According to RPBE ΔSCF on r2SCAN+rVV10 geometries, a surface Mo atom (bonded to 10 Mo, and to C and Al of the adsorbate; 0.1 Å above the adsorbate-free surface's top heavy atom) beside reacted AlMe2Cl (split into C2H6Al (on Mo) and Cl (on Mo)) on clean Mo(110) (coverage 0.89 per nm²) (remark: its lab check passed, but had no case like this; other products may be lower) has a core-level Mo 3d5/2 binding energy (from the Fermi level, calibrated to one measured line) of 227.76 eV and a core-level Mo 3d5/2 binding-energy shift (relative to the substrate's own line) of -0.13 eV.